{"compound": "vacant O site near the interface of orthorhombic-phase Hf0.5Zr0.5O2(100) on amorphous Al2O3", "system": "0.8 Å into the orthorhombic Hf0.5Zr0.5O2 from interface 1, total charge 0, reaction: the O vacancy + H2 → 2 H on its cations", "method": "HSE06 + transition-state theory with a kT/h prefactor", "remark": "one path at one site in one model; the bonds that change differ from those named; a carrier stays in the bands, so the reacting atoms have another charge; not checked against measurements", "log10 of the backward rate constant in s⁻¹, including ZPE correction, at 125 °C": 6.4, "log10 of the backward rate constant in s⁻¹, including ZPE correction, at 400 °C": 9.3}
{"compound": "GaInSe2Te monolayer of the α-In2Se3 structure type, stacked Se-Ga-Te-In-Se upward from the bottom", "system": "polar form = fourfold metal below, reversed form = fourfold metal above, evaluated at the polar form's lattice", "method": "DFT (PBEsol)", "remark": "not checked against measurements", "V(top vacuum) − V(bottom vacuum) [V]": 0.918}
{"compound": "amorphous ternary oxide containing indium and zinc in a mole ratio of 5 to 1", "system": "In atom (bonded to 5 O; 2.52 Å from the defect) at an O vacancy holding two H (charge +2; as one H on metal and a hydroxyl; the missing O was bonded to 2 In and 1 Zn; nearest metals Zn at 1.8 Å, In at 2.2 Å, In at 2.5 Å, In at 3.4 Å and In at 3.4 Å)", "method": "HSE06 on r2SCAN geometries", "remark": "such values missed their lab check, which had only other elements; a learned potential made the glass", "C_Q(¹¹⁵In) [MHz]": -275}
{"compound": "2H-phase MoSe2 (P63/mmc) with 2.08% Si-for-Se substitution (dopant concentration 6.7×10²⁰ cm⁻³)", "system": "bulk layered structure, periodically repeated neutral impurities, r2SCAN+rVV10 lattice of the pure host, spin-orbit coupling not included", "method": "LAK on r2SCAN+rVV10 geometries", "remark": "not checked against measurements", "vVB/vVB,0 after unfolding, at the one-hole-per-dopant energy": 0.82, "fraction of spectral weight preserved in the unfolded valence band at the energy that one hole per impurity atom would reach [%]": 80, "Si contribution to the valence band at the one-hole-per-dopant level [%]": 0.9, "share of the band on the replaced atom before doping, valence band, at the level that one hole per dopant would reach [%]": 0.5}
{"compound": "cobalt disilicide", "space_group": "Fm-3m, No. 225", "system": "Pt randomly substituted for Co, concentration 9% on the cobalt sublattice, 2.9 per 100 sites overall", "method": "LDA on PBEsol geometries", "Fermi-level DOS per atom [states/(eV atom)]": 0.30}
{"compound": "diffusion of the N vacancy along the Σ13 (320)[001] symmetric tilt grain boundary in rock-salt TiN", "method": "DFT (PBEsol)", "remark": "not checked against measurements", "migration energy barrier in the [001] direction [eV]": 1.99, "migration energy barrier in the [2-30] direction [eV]": 3.28, "migration barrier along the easiest direction, referenced to bulk [eV]": -1.72, "migration barrier in the easiest direction minus the bulk's, plus the segregation energy [eV]": -2.12}
{"compound": "HfZrO4", "space_group": "Pc", "system": "La on Zr's site next to Ta on Hf's site, polar orthorhombic phase, Hf and Zr in alternate (001) planes, charge -1, spin 1/2, about C1 symmetry, nucleus: Ta with 7 O at 1.93 to 2.30 Å, part of the defect and with the most spin", "method": "PBEsol on HSE06 geometries", "remark": "transition-metal guests' couplings missed their lab check; much of the isotropic part may be the PAW potential's error; the PAW potential made test molecules' isotropic parts too large; the orbital term is left out, and may be large; the isotropic part lacks core polarization", "Fermi contact term of the ¹⁸¹Ta hyperfine coupling [MHz]": -248}
{"compound": "amorphous indium gallium zinc oxide with an atomic ratio of In:Ga:Zn = 3:1:1", "system": "O atom (bonded to 3 In and 1 Zn; 3.24 Å from the defect) at interstitial H (charge -1; as a hydroxyl; nearest metals Zn at 2.5 Å, Ga at 2.7 Å, In at 2.7 Å, Zn at 2.7 Å and In at 2.9 Å)", "method": "HSE06 on r2SCAN geometries", "remark": "such values missed their lab check; a learned potential made the glass; it may ionize in a larger cell; metals trap two of the electrons, and in HSE06 such forms are almost never as stable as charge +1", "NQCC C_Q for ¹⁷O [MHz]": -3.68}
{"compound": "the reaction CoCp(CO)2* → Co(cyclo[CCHCHCHCH])(CO)2* + H* on Co/Si-terminated CoSi(100) precovered with 20.5 Co per nm²", "system": "1.56 nm² cell", "method": "r2SCAN+rVV10//rev-vdW-DF2", "remark": "the same calculation in rev-vdW-DF2 missed its lab check on clean surfaces' barriers; the energy of spin polarization is rev-vdW-DF2's; the slab's lower magnetic state isn't used", "transition-state energy referenced to the vapor-phase reactant [eV]": -3.81}
{"compound": "elementary step WCl6* → WCl5* + Cl* on tetragonal WSi2(112) (Si termination) with N(CH3)2 pre-adsorbed at 3.2 per nm²", "system": "supercell area of 1.24 nm²", "method": "rev-vdW-DF2", "remark": "this method missed its lab check on clean surfaces' barriers; it may split as it lands", "intrinsic activation energy of the surface step, from the adsorbed reactant [eV]": 0.08}
{"compound": "reaction SiH3N(CH3)2* → N(CH3)2* + SiH3* on Si-terminated PtSi(011) (axes b < a < c) precovered with 3.8 N(CH3)2 per nm²", "system": "supercell area of 1.58 nm²", "method": "harmonic transition-state theory on r2SCAN+rVV10//rev-vdW-DF2", "remark": "the same calculation in rev-vdW-DF2 missed its lab check on clean surfaces' barriers; any barrier to entering the layer is left out; may be too fast, as any rise to the separated fragments isn't counted", "log10 of the reactive sticking probability at 300 °C, assuming no blocking by the layer": -4.4}
{"compound": "amorphous Ga-Zn oxide (Ga:Zn = 1:1)", "system": "Ga atom (bonded to 4 O; 3.78 Å from the defect) at an O vacancy with one H 2.8 Å away (charge -1; as H on metal; the missing O was bonded to 2 Ga and 1 Zn; the metals nearest to the vacant site are Ga at 1.5 Å, Zn at 1.9 Å, Ga at 2.1 Å, Zn at 3.3 Å and Ga at 3.4 Å)", "method": "HSE06 on r2SCAN geometries", "remark": "such values missed their lab check; a learned potential made the glass; metals trap two of the electrons", "⁷¹Ga quadrupolar coupling constant C_Q [MHz]": 13.3}
{"compound": "a Si dangling bond (backed by three C) near the interface of Al2O3 on 4H-SiC(0001)", "system": "0.8 Å into the 4H-SiC from interface 1, the Si face, (0001), of 4H-SiC against Al2O3, total charge 0, reaction: Si• + NH3 → Si-NH2 + H", "method": "HSE06 hybrid DFT", "remark": "one path at one site in one model; an end point may not be fully relaxed; more than one step, with one saddle converged; the path dips below its start; not checked against measurements", "barrier for the forward reaction [eV]": 0.73}
{"compound": "product complex for the gas-phase ligand-exchange reaction InF3 + SiCl4 → InClF2 + SiCl3F", "system": "total electron spin 0", "method": "r2SCAN-D4//ωB97X-D3(BJ)", "remark": "not checked against measurements", "relative enthalpy at 298 K (vs. separated reactants) [kJ/mol]": -151.4}
{"compound": "nickel trialuminide", "space_group": "Pnma, No. 62", "system": "Fe3C-type structure (c < a < b), (010)[100] shear, other stress components relaxed", "method": "DFT (PBEsol)", "true (Cauchy) shear stress when sheared by 21% [GPa]": 10.8, "true (Cauchy) shear stress when sheared by 22.8% [GPa]": 10.6, "true (Cauchy) shear stress when sheared by 24.5% [GPa]": 9.73}
{"compound": "Al(111) (clean surface)", "system": "ordered monolayer of the sulfonic acid C12H26O3S (R-SO3H → RSO3* + ½ H2, R = dodecyl), molecules packed at 3.63 per nm², 1 to a cell", "method": "rev-vdW-DF2", "remark": "not checked against measurements", "work function Φ of the uncoated substrate [eV]": 4.27}
{"compound": "alpha-Al2O3", "space_group": "R-3c", "system": "Hf on Al's site next to La on Al's site, charge 0, spin 1/2, about C3 symmetry, nucleus: Al with 6 O at 1.84 to 2.01 Å, 3.57 Å from the atom with the most spin, mean of 3 alike", "method": "DD-PBE0 on HSE06 geometries", "remark": "the isotropic part lacks core polarization", "isotropic hyperfine parameter a for ²⁷Al [MHz]": 2.94, "²⁷Al anisotropic hyperfine constant b (A∥ = a + 2b) [MHz]": 0.49}
{"compound": "inward diffusion of N at the Mo(100) surface", "system": "1.3 N atoms/nm², from its most stable site up to 2.15 Å deep to that 2.15 to 4.3 Å deep", "method": "BEEF-vdW + harmonic transition-state theory on rescaled rev-vdW-DF2 geometries and vibrations", "remark": "the same calculation in rev-vdW-DF2 missed its lab check; run without spin, though it may be magnetic", "log₁₀ rate constant (s⁻¹) at 200 °C": -2.1, "log₁₀ rate constant (s⁻¹) at 300 °C": 0.6, "log₁₀ rate constant (s⁻¹) at 400 °C": 2.4}
{"compound": "defective α-AlF3(01-12) surface with one AlF3 added as an ad-unit", "system": "ligand transfer F* + Al(CH3)3 → CH3* + AlF(CH3)2, which hands CH3 to the added Al atom (originally bonded to 5 F; already with 2 CH3 in place of as many F), 1.92 nm² supercell", "method": "r2SCAN+rVV10", "remark": "not checked against measurements; other bonds change too", "reaction energy from the separated reactants to the adsorbed products, before desorption [eV]": -1.14}
{"compound": "the gas-phase oxygen transfer Ir(C2H4)(acac) + N2O → IrO(C2H4)(acac) + N2", "system": "acac: acetylacetonate", "method": "ωB97X-D3(BJ)", "S(products) − S(reactants) at 298 K and 1 bar [J/(mol K)]": 0.1, "ZPE contribution to the enthalpy of reaction [kJ/mol]": -5.8}
{"compound": "Co substituting for Al at the RuAl(110)/N-terminated TiN(111) coincidence interface", "system": "Γ = 1/1.64 atoms/nm², 13:21 interface supercell, twisted by 11.3°, TiN lattice strained 1.7% and -1.2%", "method": "RPBE", "remark": "not checked against measurements; an idealized interface, with no sites tried inside the TiN", "segregation energy at the most stable site, relative to a substitutional site in bulk RuAl (negative = favorable segregation) [eV]": -0.12}
{"compound": "amorphous SiBCN with 8% H (modelled as Si28B24N54C8H10)", "system": "reaction Si-N + HBr → Si-Br + H-N of one molecule with one Si-N bond, lowest found in a search over such bonds", "method": "rev-vdW-DF2 on r2SCAN+rVV10 geometries", "remark": "the same calculation in r2SCAN+rVV10 missed its lab check on reaction energies; the glass is a bond-switching model; this glass's gap and easiest reactions may be those of defects", "reaction energy relative to the gas-phase molecule and the pristine glass (negative = exothermic) [eV]": -1.19}
{"compound": "hydroxylated (001) surface of anatase TiO2 with 4.7 terminal OH groups per nm²", "system": "Ti atom (in C11H19O2Ti; bonded to 2 O and 5 C, and to O of the surface) of the adsorbed product of the step O-Ti(C5Me5)(OMe)2* + H2O → O-Ti(C5Me5)(OH)(OMe)* + MeOH (earlier: Ti(C5Me5)(OMe)3 binds at O-H and loses OMe as MeOH), surface concentration Γ = 0.78 nm⁻²", "method": "PBEsol ΔSCF on r2SCAN+rVV10 geometries", "remark": "its lab check passed, but had no case like this; the real surface's full reconstruction is left out; the product may have lower forms; less sure for a transition metal in a compound", "binding energy offset of the titanium 2p3/2 photoemission peak from the substrate's own peak [eV]": -0.89}
{"compound": "monoclinic hafnia", "system": "Ti-N pair (Ti_{Hf}–N_{O}), charge state -1, at the O site coordinated by 4 Hf at 2.14–2.25 Å", "method": "r2SCAN meta-GGA", "Q_O (Bader, single atom at r = 2.2 Å from the defect centre) [e]": -1.25, "mean QTAIM charge q(O) of 2 atoms 2.3 Å from the centre of the defect [e]": -1.33, "Q_O (Bader, single atom at r = 2.6 Å from the defect centre) [e]": -1.26, "Q_Hf (Bader, single atom at r = 2.6 Å from the defect centre) [e]": 2.60, "Q_O (Bader, single atom at r = 2.7 Å from the defect centre) [e]": -1.33, "Q_Hf (Bader, single atom at r = 2.7 Å from the defect centre) [e]": 2.61}